We ran HSE06 on r2SCAN geometries on an O atom (bonded to 1 In, 1 Ga and 1 Zn at 1.84 to 2.17 Å) in a-InGaZnO₄ (low density, 5.53 g/cc) (sample 2, generated by quenching, no defect introduced) (remark: such values missed their lab check; a learned potential made the glass) and found that its electric quadrupole coupling constant C_Q of the O-17 nucleus is 6.00 MHz.